r²SCAN ΔSCF on r²SCAN+rVV10 geometries predicts that a surface O atom (bonded to Hf, and to Hf of the adsorbate; accepting an H bond from O; level with the adsorbate-free surface's top heavy atom) beside the adsorbed product of the step O-Hf(NEtMe)3* → O-HfH(NEtMe)2* + MeN=CHMe (earlier: Hf(NEtMe)4 binds at O-H and loses NEtMe as HNEtMe) on hydroxylated monoclinic HfO$_2$($\bar{1}$11) surface (2.3 terminal OH/nm², 2.3 bridging OH/nm²) (at a coverage of 0.76/nm²) (remark: its lab check passed, but had no case like this; the product may have lower forms) has an O 1s binding energy (referenced to the vacuum level of the adsorbate-free surface, calibrated to one measured line) of 535.11 eV, a XPS chemical shift of O 1s from the substrate component of -0.09 eV, an initial-state contribution to the substrate-referenced oxygen 1s binding-energy shift of -0.13 eV and a final-state contribution to the O 1s core-level shift relative to the substrate peak of 0.04 eV.
rev-vdW-DF2 with HSE06 band edges predicts that the point defect Ti$_{\mathrm{i}}$ in alpha-Ga$_2$O$_3$ (chemical potentials referenced to the elemental phases) (remark: a lower state may be missing; the guest may have taken a host atom's site; an unsure finite-size correction; not checked against measurements) has a formation energy with the Fermi level at midgap of -3.22 eV and a favoured charge state with the Fermi energy at the middle of the band gap of 4 e.
r²SCAN + T-matrix and Boltzmann transport gives the point defect Sb$_{\mathrm{Si}}$ in 4H-SiC (4H polytype, Si(h) site, q = +1, no phonon-carrier scattering, defect concentration 1×10²⁰ cm⁻³) (remark: this method missed its lab check on dopants that give free carriers; the defect's scattering is probably a little low) a mean phonon-defect scattering rate at 2 THz (force-constant perturbation only) of 0.013 ns⁻¹, a mean phonon-defect scattering rate at 3 THz (force-constant perturbation only) of 0.084 ns⁻¹, a mean phonon-defect scattering rate at 4 THz (force-constant perturbation only) of 0.35 ns⁻¹, a mean phonon-defect scattering rate at 6 THz (force-constant perturbation only) of 3.4 ns⁻¹, a mean phonon-defect scattering rate at 8 THz (force-constant perturbation only) of 30 ns⁻¹ and a mean phonon-defect scattering rate at 12 THz (force-constant perturbation only) of 19 ns⁻¹.
optB88-vdW//rev-vdW-DF2 gives the reaction Ru(acac)3* + H* → Ru(acac)2* + Hacac* on Ru(0001) (Hacac: acetylacetone (enol), acac: acetylacetonate) (remark: this method puts whole depositions too far uphill; an adsorbed state has a lower form, perhaps behind a barrier) a reaction energy E$_{rxn}$, non-interacting separate adsorbates of -1.08 eV.
HSE06 (relaxed in HSE06) predicts that interstitial molecular O$_2$ in amorphous indium zinc oxide (In:Zn = 1:2) (at a site beside a void where it rests at charge 0 as a triplet O2 molecule, with O bonded to In at 2.52 Å, In at 2.55 Å, and O bonded to Zn at 2.49 Å, Fermi level at the conduction band minimum, against O2 gas) (remark: a learned potential made the glass; not checked against measurements, and a related check on crystals missed; without dispersion; one site in one model) has a defect formation energy E^f[X^q] for q = 0 of 1.71 eV and a defect formation energy E^f[X^q] for q = -1 of 0.96 eV.
LAK on r²SCAN geometries predicts that the O atom (of those within 4 Å) whose 1s level changes most at an O vacancy (charge +2) in amorphous 5:1:6 indium-gallium-zinc oxide (remark: such values missed their lab check; a learned potential made the glass; some sites aren't minima in HSE06; some sites include a lasting rearrangement of the glass) has an average absolute ¹⁷O quadrupole coupling constant C_Q for 16 sites of 3.33 MHz, a lowest absolute value of C_Q(¹⁷O) across 16 sites of 0.99 MHz, a largest absolute ¹⁷O NQCC (C_Q) of 16 oxygen sites of 5.29 MHz and a 1σ width of the distribution of oxygen-17 quadrupolar coupling (C_Q) magnitudes over 16 sites of 1.32 MHz.
CCSD(T)//ωB97X-D3(BJ) gives the gas-phase dissociation Cu(CNMe) → Cu + CNMe (CNMe: methyl isocyanide) (remark: not checked against measurements) a BDE at 0 K of 0.84 eV.
r2SCAN meta-GGA gives the B$_{\mathrm{Si}}$–Li$_{\mathrm{i}}$ center in diamond cubic Si (space group Fd$\bar{3}$m) (charge 0, C3v symmetry, local vibrational mode: the 2nd highest of 2, 2-fold degenerate) a change in harmonic wavenumber when the defect's boron-11 atom is replaced by boron-10 of 20.4 cm⁻¹.
r²SCAN+rVV10 predicts that EtOH adsorbed on bare Cu2O(111) (coverage 0.81 per nm², intact) has a shortest O-Cu bond length between adsorbate and surface of 1.92 Å, a shortest O-H···O hydrogen bond length, from the adsorbate's H to the acceptor of 1.87 Å, a largest-magnitude change in C-O bond length on adsorption (signed) of 0.029 Å and a largest-magnitude change in O-H bond length on adsorption (signed) of 0.026 Å.
harmonic transition-state theory on optB88-vdW//rev-vdW-DF2 predicts that the reaction Al(CH3CH(CH2)CH3)Br2* → Al(CH3CH(CH2)CH3)Br* + Br* on Al-terminated Al3Ta(110) (remark: the same calculation in rev-vdW-DF2 missed its lab check on barriers) has a log10 of the forward rate constant in s⁻¹ at 200 °C of 8.8, a log10 of the forward rate constant in s⁻¹ at 300 °C of 9.5, a log10 of the forward rate constant in s⁻¹ at 400 °C of 9.9, a log10 of the site-normalized backward rate constant in s⁻¹ at unit coverages, 300 °C of 12.0 and a reactive sticking coefficient at 300 °C (log10) of 0.0.
HSE06 hybrid DFT gives Fe on Ga's site next to interstitial H in wurtzite GaN (space group P63mc) (charge +1, spin 5/2, about C3v symmetry, nucleus: N with 1 H at 1.01 Å and 3 Ga at 1.95 Å, 3.06 Å from the atom with the most spin) a principal component of A(¹⁴N) with the smallest absolute value of -0.21 MHz, a nitrogen-14 hyperfine interaction tensor eigenvalue with the middle absolute value of -0.21 MHz, a principal ¹⁴N hyperfine coupling constant of largest magnitude of 1.15 MHz and a core polarisation term of the ¹⁴N isotropic HFCC of -0.31 MHz.
binary-encounter-Bethe (BEB) theory on Hartree-Fock orbitals with an ωB97M-V threshold gives gaseous CH2=NH (name: methanimine) a maximum total EI cross section of 4.69 Å².